## Zn_i in amorphous GeO₂, defect charge +2, ensemble average over cells
r2SCAN+rVV10 on r2SCAN geometries results
remark: not checked against measurements; a learned potential made the glass
ΔE‡ for 10 Å migration from the lowest-energy site: 1.38 eV

## La_i in amorphous Zr₂Al₂O₇, defect charge +3, ensemble average over cells
r2SCAN+rVV10 on r2SCAN geometries results
remark: not checked against measurements; a learned potential made the glass; a lower path may be missing
ΔE‡ for 10 Å migration from the lowest-energy site: 6.07 eV

## an extra Ti atom in organosilicate glass (SiCOH) with two methyl groups to three Si, charge +1, mean over cells
DD-PBE0 on r2SCAN geometries results
remark: not checked against measurements; the glass is a bond-switching model; an electronic state is unsure; a lower path may be missing
ΔE‡ for 10 Å migration from the lowest-energy site: 2.69 eV

## Ni_i in amorphous ZrO₂, defect charge 0, ensemble average over cells
r2SCAN meta-GGA results
remark: not checked against measurements; a learned potential made the glass
ΔE‡ for 10 Å migration from the lowest-energy site: 1.82 eV

## an extra Sn atom in amorphous La2O3, charge +2, mean over cells
r2SCAN meta-GGA results
remark: not checked against measurements; a learned potential made the glass; a saddle is unconfirmed; a lower path may be missing; the glass settles at the lowest site, which raises the barrier
ΔE‡ for 10 Å migration from the lowest-energy site: 5.03 eV

## La_i in amorphous CaMgSi₂O₆, defect charge +3, ensemble average over cells
HSE06 on r2SCAN geometries results
remark: not checked against measurements; a learned potential made the glass; a lower path may be missing
ΔE‡ for 10 Å migration from the lowest-energy site: 3.82 eV

## Zn dissolved interstitially in a-Si:H with 10% H, defect charge 0, ensemble average over cells
PBEsol on r2SCAN geometries results
remark: not checked against measurements; a learned potential made the glass; a saddle is unconfirmed; a lower path may be missing; may be too low, as a lower state was found
ΔE‡ for 10 Å migration from the lowest-energy site: 1.66 eV

## an extra Ca atom in amorphous sp²-bonded BN, charge 0, mean over cells
PBEsol on r2SCAN geometries results
remark: not checked against measurements; the glass is a bond-switching model; the guest binds to a flaw of the glass in some cells; a lower path may be missing
ΔE‡ for 10 Å migration from the lowest-energy site: 2.42 eV